Calculated properties

| Crystal | Space group | Case | Functional | Remark | Result | observed |
|---|---|---|---|---|---|---|
| Cu1 Fe3 Si4 | R3, no. 146 | - | PET-OMat-S (machine-learned potential) | - | c44 85.95 GPa; Hill-averaged Poisson ratio 0.276; polycrystalline longitudinal sound velocity 7.278 km/s; polycrystalline transverse sound velocity 4.051 km/s; Debye temperature derived from elastic moduli 600.3 K | - |
| Ni2GaSnAl | P2/m | - | optB88-vdW | doubtful: it includes the strain energy of another functional's geometry | formation enthalpy -0.34 eV atom⁻¹ | - |
| Co3 Nb2 | I4/mmm, no. 139 | with the lattice vectors of Nb₂Ru₃ | DFT-r2SCAN | - | total magnetic moment per atom 1.04 μ_B/atom | - |
| Nb2 O5 | C2/m, no. 12 | under +3.38% shear between [100] and [010] | DFT-r2SCAN | - | calculated minimum direct band gap 3.119 eV | unstrained Nb2 O5 (orthorhombic, Pbam): band gap 3.5 eV |
| Ca2Li5Al2 | P4/mmm | - | DFT-PBEsol | - | average volume per atom 22.8 Å^3/atom | - |
| C₂H₉N₄O₄As | Cc, no. 9 | - | HSE06+D3 | - | calculated minimum direct band gap 6.524 eV | - |
| C20Cl14N4 | P-1 | at 3 GPa | MACE-MPA-0+D3(BJ) (machine-learned potential) | doubtful: it relaxed to a cell whose proportions differ from the given one's by over 8% | average volume per atom 14.9 Å^3/atom | - |
| 1T-PtS2 | P-3m1 | - | HSE06+D3 | - | me* 0.32 m_e | - |
| BaSrRhH5 | Imm2 | -1.2% uniaxial strain along [100] | DFT-PBEsol | - | me* 0.66 m_e | - |
| MgCo2O4 | Fd-3m | - | DFT-r2SCAN | - | average volume per atom 9.4 Å^3/atom | - |
| PtTl2F6 | P-3m1 | - | DFT (LDA) | - | K0 56 GPa | - |
| Cu1 O7 S2 Ta1 | Cmcm, no. 63 | - | r2SCAN+D3(BJ) | - | onset of the high-absorption region (α ≥ 10/μm) 4.203 eV; R at 589 nm 13.92 %; index of refraction at 589 nm 2.167; 589 nm extinction coefficient 0.199; index of refraction at 193 nm 1.755; 193 nm extinction coefficient 0.875 | - |